{"compound": "KLiBi₂O₆", "space_group": "R32", "method": "GGA-PBEsol", "mass density [g cm⁻³]": 6.841, "⟨dNN⟩ [Å]": 2.154, "cell length a [Å]": 5.745, "lattice constant c [Å]": 14.27, "mean distance d_avg of the 6 nearest atoms from the Bi site [Å]": 2.119}
{"compound": "HgSnS₂", "space_group": "P6̄m2", "method": "rev-vdW-DF2", "mass density [g cm⁻³]": 5.213, "⟨dNN⟩ [Å]": 2.573, "cell length a [Å]": 4.126, "lattice constant c [Å]": 16.57, "mean distance d_avg of the 3 nearest atoms from the Hg site [Å]": 2.446}